DFT results

| formula | space group | system | method | remark | result |
|---|---|---|---|---|---|
| WMoS3Se | R3m | - | rev-vdW-DF2 | - | unit cell dimension a 3.205 angstrom; c 37.47 angstrom; mass density 6.800 g/cm3; average nearest-neighbor distance 2.437 angstrom; smallest first-neighbour distance of molybdenum 2.417 angstrom; distance from molybdenum to the furthest atom in its first coordination sphere 2.418 angstrom |
| NiRb2Te2 | Immm | +1% uniaxial strain along [010] | DFT (PBE) | - | distance from rubidium to the furthest atom in its first coordination sphere 4.711 angstrom; average Poisson strain -0.212 % |
| Mo3S8W | P-6m2 | - | GFN1-xTB (tight binding) | doubtful: it relaxed to a cell whose proportions differ from the given one's by over 8% | bulk modulus B 56 GPa |
| Ni3Sb2Sn2 | Cm | -1% biaxial strain in the (001) plane | DFT-LDA | - | average volume per atom 17 Å3/atom |